Relaxed structures from a DFT study of antisite disorder in AuAl2 (Fm-3m); long-range order parameter 0.00, where 1 is ordered and 0 random

They can include metastable forms, forms that only their symmetry keeps from distorting, and reference structures, such as a clean host or a free molecule. Many lattices were held, and may come from another functional. Learned potentials proposed many of the starting structures, and made any amorphous part.

A periodic cell (138 Al and 69 Au atoms), relaxed in PBEsol with the lattice free:
207
Lattice="8.9894 9.5974 -5.7473 -11.8854 9.3204 -3.147 0.3216 9.3096 14.4151" pbc="T T T"
Al -1.299 17.25 -7.389
Al -4.214 17.319 -7.209
Au -5.092 15.185 -5.565
Al -2.552 15.504 -5.522
Al -5.519 12.62 -5.444
Al -1.042 13.137 -5.326
Au -7.76 14.059 -5.064
Al 1.116 17.113 -4.632
Al -1.308 10.062 -4.449
Au 1.432 14.532 -4.399
Al 4.505 14.52 -4.375
Al -1.677 17.8 -4.447
Au -3.781 19.436 -4.42
Al 4.807 7.543 -4.187
Al 1.557 11.949 -4.137
Au 1.746 9.399 -4.008
Al 4.564 11.184 -4.011
Al -4.598 17.031 -3.897
Al 7.556 10.832 -3.789
Al -2.677 12.271 -3.494
Al -5.751 9.441 -3.435
Al -0.842 15.173 -3.316
Au 2.474 6.794 -3.191
Al -6.135 14.656 -3.096
Au -9.176 12.808 -2.862
Al -2.409 6.67 -2.813
Au -5.251 12.076 -2.761
Au 3.401 13.052 -2.636
Au -0.373 8.444 -2.441
Al 5.843 9.463 -2.343
Al 1.723 16.173 -2.218
Al -4.463 20.662 -2.238
Au -0.575 17.48 -1.967
Al -2.973 18.486 -2.016
Al -7.541 11.081 -1.771
Al -1.482 10.696 -1.67
Au 1.055 11.131 -1.726
Au -4.516 7.751 -1.555
Al -10.472 11.028 -1.615
Al -3.831 13.873 -1.628
Al -0.724 19.99 -1.563
Al 1.586 4.902 -1.518
Au -1.315 13.36 -1.467
Au -4.319 16.351 -1.471
Al -3.856 4.747 -1.378
Al -7.058 8.192 -1.394
Al -1.211 4.615 -1.334
Au 4.57 7.528 -1.302
Al 2.007 8.594 -1.259
Au 3.837 10.579 -1.323
Au -7.097 16.226 -1.27
Au 3.73 17.536 -1.182
Al -4.145 10.311 -1.129
Al 1.335 13.665 -1.147
Al 4.267 14.976 -1.043
Al -7.933 13.792 -0.907
Al 5.44 12.527 -0.795
Al -5.599 18.517 -0.815
Al -2.553 21.889 -0.785
Al -2.196 8.284 -0.692
Al -1.989 15.797 -0.734
Al -6.136 5.851 -0.6
Al 0.051 6.766 -0.476
Al 1.378 18.364 -0.454
Au -8.934 9.499 -0.184
Al -5.621 12.535 -0.151
Al -0.003 0.101 -0.017
Al -2.598 3.052 0.417
Au 2.129 15.754 0.36
Al -0.373 11.779 0.521
Al 3.856 8.948 0.772
Al -4.053 20.156 0.827
Al -4.403 8.042 1.023
Au 1.919 10.65 0.985
Al 7.08 13.971 1.044
Al -3.989 14.356 1.014
Al -1.115 20.484 1.025
Al -1.413 23.818 1.042
Al -3.908 17.222 1.063
Au -1.412 5.132 1.249
Al -2.229 10.067 1.216
Al -7.47 11.207 1.24
Al -1.199 14.272 1.247
Al -6.794 17.184 1.179
Al -0.798 17.276 1.156
Al -4.067 23.124 1.225
Au 4.447 14.024 1.344
Al 1.839 20.585 1.263
Au 1.497 7.799 1.374
Au -4.672 10.749 1.411
Al -10.479 11.102 1.361
Au 4.923 11.161 1.447
Au 1.295 13.408 1.426
Al 1.201 5.126 1.55
Al -7.141 14.234 1.594
Au 4.461 17.005 1.561
Al -1.243 7.652 1.758
Au 1.552 18.1 2.079
Au -5.686 21.485 2.343
Au 0.181 22.291 2.26
Al -2.718 12.377 2.412
Au -2.464 18.798 2.461
Al -6.312 9.086 2.603
Al 0.109 9.839 2.568
Au -5.293 15.717 2.706
Au -3.337 6.635 2.887
Au 0.278 15.602 2.92
Al -3.001 25.011 2.947
Au -0.088 3.232 2.965
Al -8.992 12.644 2.982
Au 6.478 15.436 2.985
Al 3.776 19.106 2.972
Au 3.003 12.2 3.143
Al 2.759 6.741 3.43
Al -0.816 20.445 3.761
Al -7.225 20.087 3.886
Al -3.952 20.321 3.922
Al -1.793 4.884 4.045
Au -7.224 11.04 4.043
Al -4.556 11.053 4.013
Al 4.8 13.784 4.014
Al 2.394 16.609 4.03
Al -6.851 17.235 4.049
Al -10.43 14.573 4.092
Au 1.947 20.937 4.078
Au -3.889 22.927 4.124
Al -0.944 23.644 4.131
Al 4.701 10.618 4.15
Al -1.223 13.93 4.155
Al -3.952 14.109 4.247
Au -7.663 14.542 4.154
Al -1.214 17.234 4.209
Al -3.919 17.258 4.256
Al -1.739 7.958 4.422
Au 0.959 8.256 4.397
Al 1.639 13.892 4.423
Au 4.874 17.264 4.42
Al 7.541 17.264 4.384
Al 1.252 4.788 4.487
Al -1.518 11.031 4.496
Al 1.482 10.929 4.691
Al 1.026 18.78 4.896
Al -6.071 12.887 5.359
Al -9.054 16.384 5.38
Au -5.469 18.997 5.468
Al 5.799 19.326 5.471
Au -3.311 9.524 5.612
Al 3.075 8.931 5.717
Al -1.98 21.796 5.707
Au 3.529 15.12 5.765
Au -0.466 6.268 5.889
Al -2.404 15.51 6.091
Au -1.276 19.422 6.145
Al -0.067 12.605 6.239
Al 2.702 20.367 6.493
Al -7.098 17.477 6.734
Au -4.575 16.655 6.833
Au 2.37 17.64 6.764
Al -7.479 14.668 6.89
Al -0.18 17.217 6.884
Al -3.886 20.422 6.924
Al -3.7 23.255 6.874
Au -0.916 23.839 6.851
Al -4.346 11.453 6.974
Al 7.561 17.888 7.05
Al 0.84 8.181 7.118
Al 4.943 16.839 7.055
Au -1.638 10.909 7.247
Al 5.172 13.802 7.238
Al -6.829 20.419 7.212
Al -1.97 8.066 7.335
Au 1.66 10.738 7.274
Al 2.061 13.82 7.318
Al -4.744 14.145 7.314
Al -10.611 17.418 7.26
Au 5.043 20.769 7.501
Au -0.379 14.742 7.603
Al 1.396 22.676 7.584
Al -2.677 18.058 7.833
Al -2.43 13.194 8.086
Au 0.685 20.29 8.208
Al 6.943 15.699 8.365
Al -8.512 18.605 8.574
Al 3.833 18.754 8.602
Au 3.578 12.319 8.711
Al 1.609 16.426 8.96
Al -6.141 16.516 9.023
Al -0.283 9.848 9.068
Au -6.633 14.088 9.267
Au -0.925 16.849 9.434
Au -3.598 19.909 9.434
Al -4.456 11.864 9.849
Au 5.418 14.151 9.831
Au -3.821 17.076 9.93
Au -7.175 20.443 9.85
Al -10.155 16.845 9.954
Al 1.98 10.884 10.073
Au -1.853 11.639 10.138
Al 2.238 13.914 10.109
Al -0.867 14.173 10.079
Al -4.011 14.556 10.061
Au -7.807 17.52 10.742
Au 0.514 12.525 11.441
Al -7.706 15.104 11.459
Au -5.59 13.328 11.795
Al -1.251 11.042 12.69
Al 1.911 11.15 13.062

A periodic cell (138 Al and 69 Au atoms), relaxed in PBEsol with the lattice free:
207
Lattice="11.861 -2.981 9.1754 3.0331 15.0285 -0.0494 -5.9305 2.9295 15.2755" pbc="T T T"
Au 1.471 7.551 1.832
Au 1.572 1.256 1.895
Al 1.511 3.888 1.889
Au 3.103 12.104 2.859
Au 3.377 -0.544 3.175
Au 3.021 5.558 3.178
Al -0.395 2.082 3.326
Au 5.877 8.966 3.295
Al 1.616 7.442 4.422
Al 1.711 0.909 4.49
Al 1.57 10.586 4.481
Al 4.689 1.269 4.614
Al 4.651 7.027 4.56
Al 4.575 10.878 4.594
Al 4.427 4.086 4.728
Al 7.485 10.354 4.833
Al 1.49 4.349 4.88
Al 7.557 7.557 4.872
Al 2.212 14.918 4.969
Au 4.359 13.475 5.091
Al 6.926 13.866 5.526
Al 3.275 8.945 5.821
Au 0.153 6.212 6.128
Al 0.037 12.283 6.082
Al 2.736 2.455 6.312
Al 6.254 5.364 6.406
Au 6.151 11.66 6.517
Al 5.879 0.214 6.752
Al 9.484 8.387 6.763
Al -0.89 3.966 7.043
Au 1.677 10.517 7.174
Al -1.424 7.812 7.28
Al 3.09 13.845 7.301
Au 7.466 -1.66 7.418
Au -1.109 1.206 7.399
Al 3.894 4.626 7.369
Al 9.991 10.859 7.443
Al 4.564 7.337 7.539
Au 7.239 7.469 7.486
Al 1.437 7.933 7.494
Al 10.073 -1.301 7.654
Al 7.355 2.252 7.765
Al 4.416 10.331 7.788
Al 7.985 12.891 7.91
Al 7.431 10.033 8.014
Au 8.005 4.703 8.119
Al 4.6 1.998 8.18
Au 1.433 4.086 8.168
Al 1.505 1.131 8.322
Al 10.707 4.264 8.316
Au 0.755 13.095 8.293
Au 5.436 13.736 8.329
Au 9.986 6.722 8.62
Al 11.555 8.899 8.592
Al -0.274 10.105 8.804
Au 8.709 0.46 8.992
Al -2.178 5.491 9.027
Al 2.663 6.132 9.215
Au 3.125 12.038 9.202
Al 5.685 4.327 9.332
Au 12.247 2.449 9.378
Au 5.68 8.727 9.467
Al 0.794 15.312 9.477
Al -0.569 2.494 9.573
Au 11.571 11.382 9.566
Au -1.605 7.844 9.79
Al 7.041 -1.426 10.088
Al 3.567 0.164 10.108
Al 8.038 7.706 10.166
Al 0.998 8.076 10.153
Al 9.183 10.73 10.169
Au 10.373 -1.491 10.279
Au 7.506 12.765 10.411
Al 7.017 1.616 10.536
Au -1.21 13.692 10.454
Al 13.291 7.752 10.613
Al 3.885 10.084 10.609
Au 4.567 2.4 10.707
Al 7.987 4.573 10.708
Al 13.892 10.995 10.701
Al 10.488 1.207 10.753
Al 0.988 4.281 10.783
Al 4.85 12.867 10.817
Au 1.625 1.71 10.943
Au 10.529 4.303 10.875
Al 1.321 12.985 10.925
Au 10.798 8.331 10.969
Au 1.322 10.414 10.994
Al 6.57 10.497 11.134
Au -1.624 4.172 11.201
Al 4.537 7.322 11.198
Al -1.055 11.311 11.419
Al -2.725 1.829 11.604
Al 2.607 15.276 11.611
Al 4.049 4.673 11.651
Al -0.681 6.51 11.701
Au 2.042 6.426 11.811
Al -2.593 9.02 11.818
Au 5.665 -0.109 11.869
Au 8.735 2.538 12.106
Al 11.973 12.581 12.117
Al 11.674 6.141 12.189
Au 8.58 9.386 12.315
Au 8.645 6.394 12.38
Al 6.171 6.021 12.839
Al 2.544 8.865 12.765
Au 12.545 10.218 12.943
Al 6.784 13.293 12.9
Al -3.528 3.987 13.002
Al 3.854 1.806 13.121
Al 4.636 10.833 13.085
Au 1.999 3.768 13.17
Au 4.183 13.652 13.177
Al 7.376 0.97 13.534
Au 10.829 1.331 13.502
Al 1.523 13.56 13.503
Al 1.101 1.377 13.578
Al 10.296 4.117 13.584
Al 0.864 10.878 13.582
Al -1.364 13.206 13.626
Al -1.06 4.803 13.735
Al 10.341 7.948 13.667
Al 10.17 10.906 13.668
Au -1.459 16.633 13.717
Au 4.809 8.058 13.75
Al -1.886 10.472 13.842
Au 10.36 13.482 13.818
Al 7.483 3.735 13.935
Al -1.966 7.526 13.927
Al 7.175 10.839 13.872
Au 4.979 4.029 13.963
Al 1.279 16.422 13.977
Al 0.762 6.981 14.063
Al 7.345 8.155 14.326
Al 9.619 -0.669 14.497
Au 4.896 -0.044 14.644
Au 3.029 5.907 14.648
Al 3.088 11.962 14.842
Al -5.364 3.808 14.851
Al 8.584 5.885 15.002
Au -0.107 3.024 15.139
Au -3.174 5.65 15.088
Al 5.432 14.725 15.114
Au -0.303 9.076 15.163
Au 0.02 14.544 15.244
Au -2.988 12.081 15.411
Al 8.625 12.486 15.429
Al 5.943 2.24 15.528
Al 4.951 9.806 15.714
Al 8.281 1.325 16.276
Al 1.423 4.666 16.283
Al 9.591 8.124 16.277
Al 7.664 10.086 16.344
Al 4.431 4.523 16.425
Al 11.07 13.454 16.472
Al -1.168 16.462 16.528
Au 4.537 7.336 16.584
Au 1.454 7.382 16.591
Au 1.955 15.876 16.642
Al -1.492 7.249 16.678
Al 3.866 1.356 16.809
Al 1.273 1.675 16.846
Al 7.629 4.064 16.802
Al -1.691 4.201 16.786
Al 1.097 10.257 16.858
Al -1.419 13.344 16.916
Al 7.056 7.292 16.994
Al -1.767 10.389 16.975
Al 10.196 10.884 16.992
Au 6.981 13.648 17.033
Al 1.53 13.377 17.09
Au 3.399 11.417 17.199
Al 4.397 13.826 17.426
Al 6.137 0.154 17.499
Al 3.12 8.923 18.005
Al 6.006 11.41 17.973
Au 2.892 3.326 18.147
Au -0.14 5.674 18.227
Au 5.982 5.331 18.295
Al 2.58 6.051 18.583
Au 9.03 7.458 18.769
Al 8.322 9.854 18.959
Al 2.749 15.44 18.996
Al 10.176 13.331 19.104
Au 0.819 8.256 19.216
Al 7.591 1.211 19.527
Al 4.588 1.407 19.502
Al 7.514 13.42 19.489
Au 4.511 7.508 19.594
Al 7.693 4.043 19.69
Au 4.206 10.488 19.757
Al 1.655 1.93 20.026
Al 4.371 13.121 20.031
Al 4.438 4.253 20.109
Al 6.888 6.965 20.211
Au 1.525 4.518 20.479
Au 6.807 11.102 20.528
Al 6.153 14.878 21.139
Al 9.139 11.998 21.241
Al 3.192 6.411 21.397
Al 6.184 2.47 21.505
Al 5.395 9.013 21.57
Au 7.415 4.614 22.2
Au 7.275 7.538 22.718
Al 4.693 4.487 22.812
Al 7.576 10.313 22.83
Al 7.75 13.691 23.057
